| Crystal | Case | Method | Remark | ¹⁷O quadrupole coupling constant (C_Q) [MHz] |
|---|---|---|---|---|
| amorphous InGaZnO4 of low density (5.53 g/cm³) | O atom (bonded to 1 In, 1 Ga and 2 Zn; 3.15 Å from the defect) at an O vacancy holding one H (charge -1; as H on metal; the missing O was bonded to 2 In and 1 Ga; nearest metals In at 1.9 Å, Ga at 1.9 Å, In at 2.1 Å, Zn at 3.9 Å and Zn at 3.9 Å) | LAK on r²SCAN geometries | such values missed their lab check; a learned potential made the glass; metals trap two of the electrons, and in HSE06 such forms are almost never as stable as charge +1 | -2.72 |